{"formula": "AgTeTl", "sg": "Pnma, #62", "case": "(0 1 0)-oriented surface, t_film = 4.9 Å", "xc": "DFT (PBE)", "remark": "doubtful: the cells may differ in a second way, such as a distortion that only some of them made, so their differences needn't come from the stated change", "ionization potential (IP) [eV]": 3.71}
{"formula": "Sb2Se2Te", "case": "sheet", "xc": "SCAN", "E_vac − E_CBM [eV]": 4.88}
{"formula": "yttrium orthoaluminate", "sg": "R-3c, #167", "case": "(11-20)-oriented surface, t_film = 5.3 Å", "xc": "DFT (PBE)", "ionization potential (IP) [eV]": 6.23}
{"formula": "wurtzite aluminium phosphide", "sg": "P6_3mc, #186", "case": "(10-10)-oriented surface, t_film = 16.7 Å", "xc": "PBEsol+D3", "remark": "doubtful: it includes the strain energy of another functional's geometry", "surface energy [J/m2]": 1.04}
{"formula": "BiYO2Te", "sg": "I4mm", "case": "(100) surface, 3.9 Å film", "xc": "DFT-LDA", "surface energy [J/m2]": 0.79}
{"formula": "Cd3MgSSe3", "sg": "R3m, #160", "case": "(11-20)-oriented surface, t_film = 6.4 Å", "xc": "SevenNet-l3i5 (machine-learned potential)", "surface energy [J/m2]": 0.37}
{"formula": "ThS3", "sg": "P21/m", "xc": "rVV10", "V/N [A^3/atom]": 26.0}
{"formula": "Mn2NiPd", "case": "(110) slab, thickness ≈ 8 Å, indices referred to the ordered cell", "xc": "DFT (PBE)", "vacuum work function [eV]": 4.52}